DFT results

ωB97X-D3(BJ) predicts that gaseous Si(NMe2)2(OEt) (name: bis(dimethylamido)(ethoxo)silicon) has a maximum Hirshfeld spin population (α − β) of one N(CH₃)₂ fragment of 0.13 and a sum of Hirshfeld atomic spin populations over the ethoxide ligand of 0.10.
ωB97X-D3(BJ) gives gaseous Hf(NMe2)3(OEt)⁺ (doublet, cation of: tris(dimethylamido)(ethoxo)hafnium) a maximum Hirshfeld spin population (α − β) of one N(CH₃)₂ fragment of 0.92 and a sum of Hirshfeld atomic spin populations over the ethoxide ligand of 0.00.